wurtzite zinc monoxide in P6<sub>3</sub>mc, v<sub>O</sub>-Cu<sub>Zn</sub> associate, charge 0, spin 1/2, about Cs symmetry, nucleus: Zn with 4 O at 1.96 to 2.00 Å, 3.19 Å from the atom with the most spin by HSE06 hybrid DFT (remark: this charge is never the stable one; the isotropic part lacks core polarization) -> isotropic ⁶⁷Zn hyperfine coupling a -1.42 MHz, axial ⁶⁷Zn hyperfine coupling b (A∥ = a + 2b) -0.38 MHz
α-aluminum(III) oxide, H<sub>i</sub>-Zn<sub>Al</sub> associate, charge +1, spin 1/2, about C1 symmetry, nucleus: Zn with 4 O at 1.83 to 2.23 Å and 1 H at 2.03 Å, part of the defect, 2.59 Å from the atom with the most spin by HSE06 hybrid DFT (remark: the isotropic part lacks core polarization) -> isotropic ⁶⁷Zn hyperfine coupling a -8.58 MHz, axial ⁶⁷Zn hyperfine coupling b (A∥ = a + 2b) 1.20 MHz
InGaZnO4 in P2/m, Mg on Zn's site next to W on In's site, Ga and Zn ordered in rows, charge +2, spin 1/2, on the In site with 6 O at a mean 2.19 Å, about C1 symmetry, nucleus: Zn with 4 O at 1.96 to 2.06 Å, 3.57 Å from the atom with the most spin by DD-PBE0 on HSE06 geometries (remark: sensitive to the k-mesh; the isotropic part lacks core polarization) -> isotropic ⁶⁷Zn hyperfine coupling a 4.26 MHz, axial ⁶⁷Zn hyperfine coupling b (A∥ = a + 2b) 0.28 MHz